Calculated properties

Si, (Ge_Si + Te_Si) complex, charge +1, spin 1/2, about C3v symmetry, nucleus: Si with 4 Si at 2.36 Å, 4.47 Å from the atom with the most spin, mean of 3 alike by r2SCAN on HSE06 geometries (remark: probably depends on the cell's size; sensitive to the k-mesh) => Voronoi spin population of the atom 0.002 electrons
polar orthorhombic HfO2 (Pca2_1), (Mg_Hf + Sc_Hf) complex, charge 0, spin 1/2, about C1 symmetry, nucleus: Hf with 7 O at 2.05 to 2.21 Å, 2.16 Å from the atom with the most spin by hybrid DFT (HSE06) (remark: a lower, rearranged state exists; the electron may be partly the host's own) => Voronoi spin population of the atom -0.015 electrons, local s-channel spin population (PAW-sphere projection) -0.001 electrons, net p-electron spin within the atom's projector augmented-wave sphere -0.001 electrons, integrated d spin density inside the atomic PAW sphere -0.015 electrons
beta-Ga2O3 (C2/m), Li_Ga, charge -1, spin 1/2, on the Ga site with 4 O at a mean 1.84 Å, about Cs symmetry, nucleus: Ga with 4 O at 1.78 to 1.88 Å, 3.48 Å from the atom with the most spin, mean of 2 alike by hybrid DFT (HSE06) => Voronoi spin population of the atom 0.000 electrons
zinc-blende Si0.5Ge0.5, Y_Si, an ordered alloy, charge 0, spin 1/2, about Cs symmetry, nucleus: Y with 4 Ge at 2.73 to 2.82 Å and 1 Si at 3.33 Å, part of the defect, 2.82 Å from the atom with the most spin by PBEsol on HSE06 geometries (remark: sensitive to the k-mesh) => Voronoi spin population of the atom 0.060 electrons
4H-SiC (P6_3mc), (C_Si + F_C) complex, 4H polytype, charge 0, spin 1/2, on the hexagonal site of Si and the quasi-cubic site of C, about Cs symmetry, nucleus: Si with 4 C at 1.89 to 1.93 Å, 3.02 Å from the atom with the most spin, mean of 2 alike by PBEsol on HSE06 geometries => Voronoi spin population of the atom 0.014 electrons
zinc-blende GaAs (F-43m), Si on Ga's site next to a vacancy of Ga, charge 0, spin 1, about C1 symmetry, nucleus: Ga with 4 As at 2.45 to 2.52 Å, 5.95 Å from the atom with the most spin by PBEsol on HSE06 geometries (remark: the ground state is unsure) => Voronoi spin population of the atom 0.019 electrons
AlN, (Be_Al + Ge_Al) complex, charge -1, spin 1/2, about Cs symmetry, nucleus: Ge with 4 N at 1.95 to 2.00 Å, part of the defect and with the most spin by hybrid DFT (HSE06) (remark: this charge is never the stable one) => Voronoi spin population of the atom 0.269 electrons, local s-channel spin population (PAW-sphere projection) 0.130 electrons, net p-electron spin within the atom's projector augmented-wave sphere 0.040 electrons, integrated d spin density inside the atomic PAW sphere 0.013 electrons
diamond (C), (O_C + S_C) complex, charge +1, spin 1/2, about Cs symmetry, nucleus: C with 4 C at 1.53 to 1.55 Å, 2.34 Å from the atom with the most spin by r2SCAN on HSE06 geometries => Voronoi spin population of the atom 0.021 electrons